Q: What does r2SCAN+D3(BJ) give for substitutional Si on the In site (Si_In) in InBP2 [No. 156] (25% Si doping) (remark: doubtful)?
A: The density of states within about 0.4 eV of the Fermi level is 0.185 states/eV per atom.

Task: estimate the LDA result for a thin film exposing the (11-20) face of tantalum diboride (approximately 9 Å thick, with Mo on the outermost Ta sites).
Answer: work function 5.72 eV